{"formula": "Ti3NbN4", "sg": "Pm-3m", "xc": "r2SCAN meta-GGA", "cell volume per atom [Å³ per atom]": 9.8}
{"formula": "monoclinic Pt7Mn3", "sg": "C2/m", "xc": "r2SCAN meta-GGA", "maximum magnetic moment on an individual atom [μB]": 4.11, "saturation magnetisation μ_0M_s [T]": 0.00, "Fermi-level spin polarization magnitude [%]": 0.00, "lowest energy among non-FM spin configurations, referenced to FM [meV per magnetic atom]": -68}
{"formula": "orthorhombic RhSc3O", "sg": "Cmcm", "case": "Be interstitial defect (Be_i)", "xc": "r2SCAN meta-GGA", "Be binding energy (one added atom) [eV]": -1.00, "V(host + one Be atom) − V(host) [Å^3]": 11.4, "change in total magnetization of the cell upon insertion of one Be atom [μB]": 0.00}
{"formula": "trigonal Zr2O", "sg": "P312", "xc": "r2SCAN meta-GGA", "meta-GGA (r2SCAN) adsorption energy for *F [eV]": -3.063}
{"formula": "Sc2CuGe", "sg": "P21/m", "xc": "r2SCAN meta-GGA", "B0 [GPa]": 94}
{"formula": "Bi2Zr4O11", "sg": "C2/c", "xc": "HSE06 hybrid DFT", "electron Fermi-surface complexity factor calculated with the HSE06 hybrid functional": 0.9, "me* (HSE06, lightest direction) [m_e]": 0.74, "effective mass m* of electrons along the axis of largest mass from the HSE06 hybrid functional [m_e]": 1.59, "min[E_CB2(k) − E_CB1(k)] for k near the CBM (HSE06) [eV]": 0.06, "assured electron complexity factor (HSE06)": 0.9, "assured m*_DOS,e (HSE06) [m_e]": 1.08}
{"formula": "petedunnite (ZnCaSi2O6)", "sg": "C2/c", "xc": "r2SCAN meta-GGA", "crystal density [g/cm³]": 3.85, "energy above the convex hull of competing phases [meV/atom]": 9, "cohesive energy per atom [eV per atom]": 5.85}
{"formula": "cubic W4SrO12", "sg": "Im-3m", "xc": "r2SCAN+U", "crystal density [g/cm³]": 7.41, "energy above the convex hull of competing phases [meV/atom]": 32, "DOS at EF [per eV per atom]": 0.17}
{"formula": "ScMo2O6", "sg": "P42/mnm", "case": "(100) surface", "xc": "r2SCAN meta-GGA", "specific surface energy [J m-2]": 0.79}
{"formula": "ZrPd2Cu", "sg": "Pmmn", "case": "(121) surface", "xc": "r2SCAN meta-GGA", "specific surface energy [J m-2]": 1.85}
{"formula": "cubic Ti4BC3", "sg": "Pm-3m", "xc": "r2SCAN meta-GGA", "E_form [eV per atom]": -0.81}
{"formula": "AgZnGaSe3", "sg": "Cm", "case": "(112) surface", "xc": "r2SCAN meta-GGA", "specific surface energy [J m-2]": 0.37}
{"formula": "tetragonal BeCd4Se5", "sg": "I-4", "case": "carriers: electrons", "xc": "HSE06 hybrid DFT", "remark": "or more", "min[E_CB2(k) − E_CB1(k)] for k near the CBM (HSE06) [eV]": 3}
{"formula": "RbKCO3", "sg": "C2/c", "case": "(10-1) surface", "xc": "r2SCAN meta-GGA", "specific surface energy [J m-2]": 0.36}
{"formula": "Sc3SbO7", "sg": "C2221", "xc": "r2SCAN meta-GGA", "net spin moment [μB per atom]": 0.00}
{"formula": "triclinic C3H3O3N7", "sg": "P-1", "case": "C-site B (BC)", "xc": "the study of a defect (r2SCAN+rVV10, against HSE06's band edges)", "E_f(defect) at EF = (EV + EC)/2 for the most favorable chemical potentials [eV]": 1.69}